r2SCAN predicts that La8Y2Mg in C2/m has an ε″ (interband, 3 eV) of 7.9 and an ε″ (interband, 5 eV) of 3.5.
r2SCAN+rVV10 predicts that Na4CdP2 in R-3m has an average QTAIM atomic volume of Na of 11.1 Å^3, an average QTAIM atomic volume of Cd of 39.2 Å^3 and an average QTAIM atomic volume of P of 48.9 Å^3.
r2SCAN gives CaSc3Ru2 in P4/mmm a shortest Sc–Ru distance of 2.70 Å and a dNN(Ca–Ca) of 3.26 Å.
r2SCAN predicts that La2Au3InGe4 in P-4m2 has a La 5d orbital occupancy per atom of 2.1, an occupied La 5d band center relative to the Fermi level of -3.01 eV, a La 4f orbital occupancy per atom of 0.2, an occupied La 4f band center relative to the Fermi level of -1.77 eV, an Au 5d orbital occupancy per atom of 9.5 and an occupied Au 5d band center relative to the Fermi level of -5.64 eV.
r2SCAN+rVV10 gives Na2PmPuTe4 in P2/m an energy separation to the next valence band of the same spin of 0.14 eV.
r2SCAN+U predicts that Ca2FeTaO6 in P2_1/m has a B0 of 173 GPa.
HSE06 gives C14H11NO3S in P-1 a calculated minimum direct energy gap of 3.42 eV and a calculated energy gap including spin-orbit interaction of 3.37 eV.
HSE06 gives RuOF2 in Pca2_1 a calculated bandgap of 2.19 eV.